Computed values

TiAg3KTe4 [P-43m] / r²SCAN+rVV10 / magnetic moment per atom 0.00 Bohr magnetons per atom
CaGeF6 [R-3] / r²SCAN+rVV10 / compression modulus 23 GPa
Ba3In2O5Cl2 [I4/mmm] / HSE06 / electron Fermi-surface complexity factor calculated with the HSE06 hybrid functional 1.1 / HSE06 electron effective mass along the lightest direction 0.26 m_e / effective mass m* of electrons along the axis of largest mass from the HSE06 hybrid functional 0.73 m_e / min[E_CB2(k) − E_CB1(k)] for k near the CBM (HSE06) 1.03 eV / assured Fermi surface complexity factor for electrons from HSE06 1.1 / assured electron density-of-states effective mass (HSE06) 0.35 m_e
lutetium oxide [Ia-3], NSP calculation / r2SCAN / ρ_calc 9.51 g/cm3 / atomisation energy per atom 7.30 eV/atom; vs experiment: Lu2O3 (cubic, Ia-3): density 9.423 g/cm³ (theoretical density)
PdZrSi(112) [Pnma] / PBEsol / E_surf 2.18 J m-2
Zn7Mo [Fm-3m], oxygen at an interstitial site (O_i) / r2SCAN / binding energy for single-O insertion 1.25 eV / excess volume of the cell with one added O atom over the pristine cell 10.9 Å3 / change in total cell magnetisation on addition of one oxygen atom 0.00 μB
RuAlO4 [P21/c], beryllium at an interstitial site (Be_i) / r2SCAN (remark: may include the filling of a band) / binding energy for single-Be insertion 4.71 eV
Sc2Ta3Ge4 [P21/c], (11-3) surface / r2SCAN / E_surf 1.96 J m-2
Zn2Na2S3(111) [P21/c] / r²SCAN+rVV10 (remark: perhaps lowered by a distortion) / E_surf 0.45 J m-2
ScBiO4 [Cmmm] / r²SCAN+rVV10 / ρ_calc 6.88 g/cm3 / energy relative to the most stable decomposition products 22 meV atom⁻¹ / atomisation energy per atom 5.20 eV/atom
Sc4GaTe3 [P2/c] / r²SCAN+rVV10 / ρ_calc 5.39 g/cm3 / energy relative to the most stable decomposition products 27 meV atom⁻¹ / atomisation energy per atom 4.61 eV/atom / DOS at the Fermi level 0.36 per eV per atom
Ta3Zr2Si4(30-2) [P21/c] / r2SCAN / E_surf 2.39 J m-2